Crystal  Symmetry  Theory  Energy of formation [eV per atom]
GdLa$_3$Ni$_4$  P3m1, trigonal  r2SCAN  -0.24
KLaCu4O8  I-4m2  HSE06  -1.15
C$_8$KTa$_8$  I4/mmm, tetragonal  revTPSS  -0.55
Ga$_3$Pt$_5$  Cmmm, orthorhombic  r2SCAN  -0.59
AlAs$_4$LiSi$_2$  I$\bar{4}$, tetragonal  r2SCAN  -0.36
N$_3$Nb$_4$Pt$_2$  P$\bar{3}$m1, trigonal  r2SCAN  -0.93
Ba₄Nd₄Cd₄OF  I4̄  r2SCAN+rVV10  -1.04
WMoS4  Pnma  r2SCAN  -0.94